{"formula": "NbPd", "sg": "P4/mmm, No. 123", "xc": "PET-MAD-S 1.6 (machine-learned potential)", "remark": "without LO-TO splitting", "highest-frequency Γ mode without LO–TO splitting [cm^-1]": 207}